Q: What does ωB97M-V//r2SCAN+rVV10 with a CCSD(T) cluster correction give for the reaction OH* + CF3COOH → O2CCF3* + H2O (surface group's replacement) on silanol-terminated SiO2(101) in the α-cristobalite structure, αOH = 4.9 OH/nm² (single silanols only) (1.63 nm² cell) (remark: not checked against measurements; a higher saddle may lie on the way; the saddle covers only a later part of the step)?
A: The activation energy from the adsorbed state is 1.08 eV, the saddle-point energy relative to the separated reactants is 0.24 eV and the reverse reaction barrier relative to the adsorbed product state is 0.70 eV.

Q: What does rev-vdW-DF2//r2SCAN+rVV10 give for the etch step (*Si)2(*SiH)SiF + HF(g) → (*Si)2SiF2 + *SiH2 (HF breaking the Si-Si dimer bond; doped with As; As in place of a subsurface Si, two bonds from the site) on Si(100)(2×1) with two H atoms per dimer (one on each Si) (1.18 nm² cell) (remark: r2SCAN+rVV10 missed its lab check on barriers; a state is metallic, and so sensitive to the k-mesh; for very heavy doping, and the dopant's effect is uncertain by about 0.1 eV)?
A: The activation energy from the adsorbed state is 1.43 eV, the relative TS energy (separated reactants = 0) is 1.07 eV and the reverse barrier is 2.36 eV.

Task: estimate the rev-vdW-DF2//r2SCAN+rVV10 result for the reaction N-SiH(NMe2)2* + H → N-SiH(NMe2)(NMeCH2)* + H2 (hydrogen abstraction by a radical; following N-H* + SiH(NMe2)3 → N-SiH(NMe2)2* + HNMe2; the grafted Si is bonded to one NH of the surface) on β-Si3N4(0001) with 6.0 NH2 and 6.0 NH per nm² (1.50 nm² cell) (remark: not checked against measurements).
Answer: activation energy from the adsorbed state -0.02 eV, saddle-point energy relative to the separated reactants -0.19 eV, reverse reaction barrier relative to the adsorbed product state 0.53 eV and overall barrier height, largest energy difference between any state and a later, higher one, counting desorption 0.04 eV

Q: What does rev-vdW-DF2//r2SCAN+rVV10 give for the reaction SnH4(g) → SnH3* + H* (dissociative adsorption) at neighbouring atoms of two dimers in one row (bare Ge and bare Ge) on 2×1 reconstruction of the clean Si(001) surface (2.36 nm² cell) (remark: r2SCAN+rVV10 missed its lab check on barriers; a barrierless path may exist; a state with two lone dangling bonds may have a lower, spin-polarized form)?
A: The activation energy from the adsorbed state is 0.19 eV, the saddle-point energy relative to the separated reactants is -0.30 eV and the reverse barrier is 1.10 eV.

Task: estimate the r2SCAN+rVV10 result for the reaction RuO4 → RuO3* + O* (dissociative adsorption) on adsorbate-free Cu(111) (0.88 nm² cell) (remark: this method missed its lab check on barriers; a higher saddle may lie on the way; a structure isn't fully relaxed; the saddle covers only a later part of the step).
Answer: activation energy from the adsorbed state 0.75 eV, saddle-point energy relative to the separated reactants -2.87 eV and reverse barrier 0.14 eV

Task: estimate the optB88-vdW//r2SCAN+rVV10 result for the reaction C4H9S* + H2O → BuSH + OH* at a full inhibitor layer of butanethiol (bound by BuSH + OH* → C4H9S* + H2O; 3.1 per nm²) on amorphous Ta2O5 with 4.7 OH per nm² (1.27 nm² cell) (remark: r2SCAN+rVV10 missed its lab check on layers' densities and losses; one patch of a glass that a learned potential made; the slab has a lower form).
Answer: activation barrier from the adsorbed state 0.57 eV, ETS − E(separated reactants) -0.25 eV, ΔEr for forming the adsorbed products from the non-interacting reactants -0.74 eV, energy of the separated products relative to the separated reactants 0.24 eV and byproduct desorption energy, E_des 0.98 eV